| Formula | Symmetry | System | Method | Remark | Result |
|---|---|---|---|---|---|
| Hf₄Sb₂AsP | P3̄m1 | - | HISS | doubtful | density of states within about 0.4 eV of the Fermi level 0.189 states/eV per atom |
| ZrCuSn | P-6m2 | - | PBEsol | - | density of states within about 0.4 eV of the Fermi level 0.444 states/eV per atom |
| AuCu₃In | C2/c | point defect Ag(In), 1 of 6 replaced | HSE06 | - | density of states within about 0.4 eV of the Fermi level 0.231 states/eV per atom |
| YZr₅Zn₆ | Immm | neutral point defect V(Zr) (site 1 of 3), supercell of 24 atoms | HSE06 | - | density of states within about 0.4 eV of the Fermi level 0.588 states/eV per atom |
| Si3C | Cmcm | neutral O interstitial, 32-atom cell | r2SCAN | - | density of states within about 0.4 eV of the Fermi level 0.078 states/eV per atom |
| PdNiGe | P4/nmm | Au substituting for Pd, 12.5% Au | OFR2 | - | density of states within about 0.4 eV of the Fermi level 0.310 states/eV per atom |
| WAlO₄ | Cmmm | - | r2SCAN | - | density of states within about 0.4 eV of the Fermi level 0.168 states/eV per atom |
| HfCo₄Zn₈ | C2/m | neutral point defect Co(Zn) (12-fold site), supercell of 26 atoms | HSE03 | - | density of states within about 0.4 eV of the Fermi level 0.325 states/eV per atom; spin polarisation near the Fermi level 1.34 %; net spin moment of the cell 15.44 μB; largest spin moment on one atom 2.053 μB |
| Ca2Zn3GaGe4 | C222 | Hg substituting for Zn (4-fold site), 1 in 9 | r²SCAN+SOC | - | density of states within about 0.4 eV of the Fermi level 0.201 states/eV per atom |
| Ta₂Nb₂Mn | I4/mmm | - | PBEsol | - | density of states within about 0.4 eV of the Fermi level 0.864 states/eV per atom |
| PtNi₃Si₂ | P4mm | neutral point defect V(Ni) (13-fold site), supercell of 24 atoms | v2-sregTM | - | density of states within about 0.4 eV of the Fermi level 0.273 states/eV per atom |
| Ca₂Ir₂GaAl | C2/c | point defect Au(Ir), 1 of 8 replaced | optPBE-vdW | - | density of states within about 0.4 eV of the Fermi level 0.440 states/eV per atom |
| La₂Ir₄RhGe₃ | P4̄m2 | - | PBEsol | - | density of states within about 0.4 eV of the Fermi level 0.585 states/eV per atom |
| VMn₂Al₅ | I4/mmm | point defect Cd(Mn), 1 of 8 replaced | PBEsol | - | density of states within about 0.4 eV of the Fermi level 0.544 states/eV per atom; spin polarisation near the Fermi level -21.40 %; largest spin moment on one atom 2.281 μB |
| NbNi₁₄Zn | P4/mmm | - | r2SCAN | - | density of states within about 0.4 eV of the Fermi level 0.968 states/eV per atom; spin polarisation near the Fermi level -66.52 %; largest spin moment on one atom 0.984 μB |
| ScFe₄Ga | F4̄3m | point defect W(Sc), 1 of 4 replaced | OFR2 | - | density of states within about 0.4 eV of the Fermi level 0.812 states/eV per atom; spin polarisation near the Fermi level -12.92 %; net spin moment of the cell 27.84 μB; largest spin moment on one atom 2.031 μB |
| HfZrTiNi | I4/mmm | - | PBEsol | - | density of states within about 0.4 eV of the Fermi level 1.058 states/eV per atom; energy of mixing from Hf2TiNi and Zr2TiNi in the P4/mmm structure 0.794 meV/atom |
| LaNiAuSn₂ | Cmme | - | WC | - | density of states within about 0.4 eV of the Fermi level 0.435 states/eV per atom |
| Zr₄CoRu₃Si₄ | P1̄ | - | r2SCAN | - | density of states within about 0.4 eV of the Fermi level 0.507 states/eV per atom; energy of mixing from ZrCoSi and ZrRuSi in the Cmcm structure -0.544 meV/atom |
| Ta2NbWS8 | Pmm2 | neutral W-on-Ta antisite (site 2 of 2), 24-atom cell | r²SCAN+D3(BJ) | - | density of states within about 0.4 eV of the Fermi level 0.474 states/eV per atom |
| Sr₅MgZn₂ | Fmmm | neutral point defect V(Mg), supercell of 32 atoms | r2SCAN | - | density of states within about 0.4 eV of the Fermi level 1.058 states/eV per atom |
| HfRhPdSn | F-43m | neutral Sn vacancy, 32-atom cell | r2SCAN | - | density of states within about 0.4 eV of the Fermi level 0.532 states/eV per atom |
| hexagonal Mn3Ge | P63/mmc | W substituting for Ge, 1 in 6 | r2SCAN | - | density of states within about 0.4 eV of the Fermi level 0.725 states/eV per atom; spin polarisation near the Fermi level -27.40 %; net spin moment of the cell 58.18 μB; largest spin moment on one atom 3.418 μB |
| B2 VRu | - | point defect Sb(V), 1 of 16 replaced | PBEsol | - | density of states within about 0.4 eV of the Fermi level 1.424 states/eV per atom; spin polarisation near the Fermi level 23.93 %; net spin moment of the cell 8.143 μB; largest spin moment on one atom 0.638 μB |